{"compound": "ferroelectric orthorhombic HfO₂", "system": "Zr–vacancy complex (ZrHf–VHf)", "method": "HSE", "remark": "the host may rearrange around Zr_Hf–v_Hf(-1); Zr_Hf–v_Hf can rearrange into a lower defect; the host may rearrange around v_Hf(-1); v_Hf can rearrange into a lower defect", "binding energy of the complex for (Zr_Hf–V_Hf)⁻ from Zr_Hf⁰ + V_Hf⁻ (> 0 is attractive) [eV]": 0.04}